DFT results

a 2-atom Ni cluster on 4H-SiC(0001), with one H on each top Si atom (lowest form found, including any reaction with the surface) was studied in HSE06+D3(BJ)//r²SCAN+rVV10 (remark: the same calculation in r2SCAN+rVV10 missed its lab check; it reacts with the surface, and a lower structure may well be missing), where its energy gain per atom on clustering of isolated adatoms (positive if clustering is favourable) equals 0.24 eV and its cluster binding energy per atom with respect to atoms in vacuum (> 0 if bound) equals 2.42 eV.
Within HSE06+D3(BJ)//r²SCAN+rVV10, a 6-atom gold nucleus on the clean InP(110) surface (lowest-energy isomer identified, without surface reaction) (remark: the same calculation in r2SCAN+rVV10 missed its lab check; rests on an intact structure that is metastable against reacting with the surface; the flat form isn't level) is found to have an energy gain per atom on clustering of isolated adatoms (positive if clustering is favourable) of 0.65 eV, a cluster binding energy per atom with respect to atoms in vacuum (> 0 if bound) of 3.01 eV and a splitting energy into 4-atom + 2-atom adsorbed clusters of 0.25 eV.
Within PBEsol, a 2-atom Al cluster on monolayer 1T-SnS2 (lowest form found, unreacted with the surface) (remark: the same calculation in r2SCAN+rVV10 missed its lab check; the intact adatom is only metastable; rests on an intact structure that is metastable against reacting with the surface) is found to have an energy gain per atom on clustering of isolated adatoms (positive if clustering is favourable) of -0.02 eV and an E_(N−1) + E_1 − E_N (adsorbed clusters and isolated adatom) of -0.05 eV.
Within RPBE, Bi_5 supported on the 0.5 ML (2×1) phase of O chemisorbed in the threefold hollows of Mo(110) (lowest-energy isomer identified, without surface reaction) (remark: the same calculation in r2SCAN+rVV10 missed its lab check; a larger cell may hold a lower, longer shape; rests on an intact structure that is metastable against reacting with the surface; a cluster changed between flat and heaped in this method; the flat form isn't level) is found to have an energy gain per atom on clustering of isolated adatoms (positive if clustering is favourable) of -0.11 eV, an E_(N−1) + E_1 − E_N (adsorbed clusters and isolated adatom) of -0.02 eV, a cluster binding energy per atom with respect to atoms in vacuum (> 0 if bound) of 2.13 eV and a splitting energy into 3-atom + 2-atom adsorbed clusters of -0.39 eV.
a 5-atom Mg cluster on bare rutile TiO2(110) (lowest form found, unreacted with the surface) was studied in PBEsol (remark: the same calculation in r2SCAN+rVV10 missed its lab check; a larger cell may hold a lower, longer shape; depends on the slab's thickness), where its energy gain per atom on clustering of isolated adatoms (positive if clustering is favourable) equals -0.28 eV, its E_(N−1) + E_1 − E_N (adsorbed clusters and isolated adatom) equals -0.58 eV, its E_f/atom, referenced to the bulk metal equals -0.34 eV, its cluster binding energy per atom with respect to atoms in vacuum (> 0 if bound) equals 2.06 eV and its splitting energy into 3-atom + 2-atom adsorbed clusters equals -1.01 eV.
Within r²SCAN+rVV10, a 4-atom In cluster on bare wurtzite ZnO(10-10) (lowest form found, unreacted with the surface) (remark: this method missed its lab check) is found to have an energy gain per atom on clustering of isolated adatoms (positive if clustering is favourable) of 0.10 eV, an E_(N−1) + E_1 − E_N (adsorbed clusters and isolated adatom) of 0.35 eV, a cluster binding energy per atom with respect to atoms in vacuum (> 0 if bound) of 2.44 eV and a splitting energy into 2-atom + 2-atom adsorbed clusters of 0.78 eV.
Within r²SCAN+rVV10, Sn_2 cluster on the bare TiSi2(001) surface of the C54 phase (lowest-energy isomer identified, without surface reaction) (remark: this method missed its lab check; the thin slab distorts; the surface is metastable, as it has a lower form) is found to have an energy gain per atom on clustering of isolated adatoms (positive if clustering is favourable) of -0.08 eV, an E_(N−1) + E_1 − E_N (adsorbed clusters and isolated adatom) of -0.15 eV and a cluster binding energy per atom with respect to atoms in vacuum (> 0 if bound) of 4.03 eV.
Ir_2 supported on the 0.5 ML (2×1) phase of O chemisorbed in the threefold hollows of W(110) (most stable structure found, including reactions with the surface) was studied in r²SCAN+rVV10 (remark: this method missed its lab check; it reacts with the surface, and a lower structure may well be missing), where its energy gain per atom on clustering of isolated adatoms (positive if clustering is favourable) equals 0.08 eV, its E_f/atom, referenced to the bulk metal equals 0.69 eV and its cluster binding energy per atom with respect to atoms in vacuum (> 0 if bound) equals 6.88 eV.